DFT results

Formula	Space group	Method	Result
SrMg3Si3	Cmcm	DFT-r2SCAN	⟨V_Bader⟩(Sr) 19.5 Å³; ⟨V_Bader⟩(Mg) 7.2 Å³; ⟨V_Bader⟩(Si) 37.7 Å³
hexagonal Zr₆RhGa₂	P6̄2m	DFT-r2SCAN	reflectance trough wavelength 530 nm; dip reflectance 53 %
monoclinic Rb₂ZnPH	P2₁/m	r2SCAN+rVV10 shifted to the HSE06 gap	static refractive index n(0) 2.23; electronic dielectric constant 4.96; refractive index n (λ = 589 nm) 2.50; long-wavelength Δn 0.410; birefringence at 589 nm 0.660; photon energy hν at the 1 per micron onset of direct absorption 2.70 eV
monoclinic Ca₂Ir₂Zn	C2/c	DFT-r2SCAN	cell volume per atom 21 Å3/atom
monoclinic Na₃US₄	P2/c	DFT-r2SCAN	ΔEf -1.6 eV per atom
orthorhombic CrCo₅Pt₆	Immm	DFT-r2SCAN	magnitude of the spin contribution to the chromium magnetic moment in the presence of SOC 2.98 Bohr magnetons; magnitude of the spin contribution to the cobalt magnetic moment in the presence of SOC 2.17 Bohr magnetons; magnitude of the spin contribution to the platinum magnetic moment in the presence of SOC 0.29 Bohr magnetons; net spin magnetic moment including spin–orbit interaction 8.78 μB per formula unit
tetragonal La₂Sc₂Si₂C	I4/mmm	DFT-r2SCAN	shear elastic modulus 52.3 GPa; Young modulus 127 GPa; Poisson ratio 0.22; mass per unit volume 4.52 g cm⁻³; hydrostatic bulk modulus 73.0 GPa; elastic anisotropy index Aᵁ 0.70
monoclinic C₉H₁₅ClN₂O₃	P2₁	r2SCAN+rVV10	mh* along a 2.7 m₀; m*h,b 4.0 m₀
monoclinic Ba₄RhI₅	C2/m	r2SCAN+rVV10	ΔEf -1.6 eV per atom
hexagonal La₆RhTe₂	P6̄2m	r2SCAN+rVV10	mass per unit volume 7.26 g cm⁻³
orthorhombic HfTaNb₆	Amm2	DFT-r2SCAN	5d-projected local density of states at the Fermi level per eV per hafnium atom 1.15; 5d-projected local density of states at the Fermi level per eV per tantalum atom 1.11; 4d-projected local density of states at the Fermi level per eV per niobium atom 1.15
tetragonal Sr₄Bi₂Sb	I4̄2d	r2SCAN+rVV10	ΔEf -1.1 eV per atom
WNi2RhPt	P21/m	DFT-r2SCAN	cell volume per atom 13 Å3/atom
orthorhombic MgAgAl	Pnma	DFT-r2SCAN	second-order elastic constant C11 65.6 GPa; second-order elastic constant C12 70.6 GPa; second-order elastic constant C13 58.6 GPa; second-order elastic constant C22 121 GPa; second-order elastic constant C23 51.8 GPa; second-order elastic constant C33 129 GPa
Y8AsP3Se4	R-3m	DFT-r2SCAN	ΔEf -2.0 eV per atom
rhombohedral Ra₂La₂MnW₂O₁₂	R3̄m	r2SCAN+U shifted to the HSE06 gap	ordinary refractive index at 589 nm 2.32; refractive index n in the crystallographic c direction at λ = 589 nm 2.21
Sr2CaAg	Cmcm	DFT-r2SCAN	⟨V_Bader⟩(Sr) 29.9 Å³; ⟨V_Bader⟩(Ca) 40.5 Å³; ⟨V_Bader⟩(Ag) 59.4 Å³
Rh2Ir3Pt2	Cmmm	DFT-r2SCAN	real part of the dielectric constant at a wavelength of 633 nm -30; absorptive part ε2 of the complex permittivity for 633 nm light 35
orthorhombic BaCa₄Zn₂	Cmmm	DFT-r2SCAN	magnitude of CQ(Zn) 3.26 MHz; highest zero-field quadrupole resonance frequency of the Zn nuclei 0.978 MHz
cubic CsK₂Bi	Fm3̄m	DFT-HSE06	computed smallest direct band-gap energy Eg,dir 1.07 eV; computed band gap with SOC 0.57 eV; computed direct gap Eg,dir with spin-orbit coupling included 0.57 eV
orthorhombic LiCaGe	Pnma	DFT-r2SCAN	R at λ = 450 nm 43 %; R at λ = 550 nm 28 %; R at λ = 633 nm 31 %; R at λ = 650 nm 31 %
orthorhombic BaCeO₂I	Cmcm	r2SCAN+U	magnitude of the spin contribution to the cerium magnetic moment in the presence of SOC 0.91 Bohr magnetons
Zr3NbIn2	Cmmm	DFT-r2SCAN	ΔEf -0.3 eV per atom
hexagonal SrNiZn	P6̄m2	DFT-r2SCAN	second-order elastic constant C11 93.9 GPa; second-order elastic constant C12 54.5 GPa; second-order elastic constant C13 33.5 GPa; second-order elastic constant C33 66.6 GPa; second-order elastic constant C44 26.3 GPa
Ga2GeO4F2	Pnma	DFT-r2SCAN	energy separation between the two highest valence bands 0.00 eV
Hf2InAl	P4/mmm	DFT-r2SCAN	⟨q_Bader⟩(Hf) 0.69 e; ⟨q_Bader⟩(In) -0.74 e; ⟨q_Bader⟩(Al) -0.64 e
orthorhombic TaNiRuRh	Pmmm	DFT-r2SCAN	ΔEf -0.4 eV per atom
CsRb2At3	P-3m1	DFT-HSE06	computed smallest direct band-gap energy Eg,dir 4.00 eV; computed band gap with SOC 3.09 eV; computed direct gap Eg,dir with spin-orbit coupling included 3.09 eV
monoclinic SrIrF₆·2H₂O	P2₁/c	DFT-r2SCAN	E_above_hull 96 meV/atom; cohesive energy 4.07 eV per atom; mass per unit volume 4.42 g cm⁻³; formation energy with SOC -2.002 eV per atom
orthorhombic BaCaMgTe₃	Cmcm	r2SCAN+rVV10 shifted to the HSE06 gap	computed offset of the absorption onset above the band gap 0.70 eV; photon energy hν at the 10 per micron onset of direct absorption 3.88 eV; α at 589 nm (direct transitions only) 0.00 per μm; ideal solar cell efficiency η (thickness L = 0.5 μm, direct absorption) 7.4 %
trigonal Rh₃Si₂	P3̄m1	DFT-r2SCAN	average interband ε₂ between 800 and 2500 nm 20
orthorhombic La₂IrPd	Amm2	DFT-r2SCAN	maximum ρλ over the transport axes 19.2 ×10⁻¹⁶ Ω m²